- interstitial hydrogen in amorphous InGaZnO$_{4}$ quenched at 270 K/ps: HISS (remark: a learned potential made the glass; not checked against measurements; only 14 of 32 sites gave a value; in r2SCAN it would probably ionise first at some sites; a larger cell would probably lower r2SCAN's barrier at some sites) site-to-site spread (SD) of the lowest single-jump barrier, metal-site H to OH, q = -1 0.51 eV